First-principles data

Calculations on InGaSe₂ (space group Pmn2₁) with MACE-MPA-0+D3(BJ) (machine-learned potential) yield a minimum optical phonon frequency ω_min at the Γ point (imaginary modes negative) of 20.47 cm-1.

Calculations on MnCoPdNi (110) (space group Pmm2) (8.5 Å film) with DFT-PBEsol yield an electron work function of 4.8 eV.

Calculations on CdHgS₂ (112̄0) (space group P3m1) (4.2 Å film) with PBE+D3(BJ) yield a calculated direct gap Eg,dir of 2.188 eV.

Calculations on Cd substituting for Ga in GaAl3O6 (space group R-3) (1 in 4) with MACE-MPA-0 (machine-learned potential) yield a ΔE_sub of 3.6 eV.

Calculations on a (010)-oriented film of lanthanum borate (about 8 Å thick, with Se for the outermost O) with DFT-r2SCAN yield an electron affinity of 3.4 eV.

With PBE+D3(BJ), we obtain for AuSn₂Sb₂ (100) (space group Aea2) (13.1 Å film) (remark: doubtful: it includes the strain energy of another functional's geometry) a surface energy σ of 0.5 J/m2.

With r²SCAN+D3(BJ), we obtain for Te substituting for Se in Mo2S3Se (space group P21/m) (1 in 4) a cell parameter a of 5.559 Å, a lattice constant b of 3.214 Å, a length of lattice vector c of 12.71 Å, an average of the 3 shortest interatomic distances from the doping site of 2.693 Å and a change in cell volume per atom of 2.017 %.

Calculations on the (11-20) surface of SiC3 (space group R3m) (5.6 Å film) with HSE06@PBE yield a calculated E_gap of 1.2 eV.